Computed values

DFT (PBEsol) predicts that YRu2GaSi (yttrium ruthenium gallium silicide) [I4mm] has a bulk modulus B0 of 144 GPa.
MACE-MPA-0 (machine-learned potential) predicts that Zr4CN3 [Pm] has a volume per atom of 14.0 Å3/atom.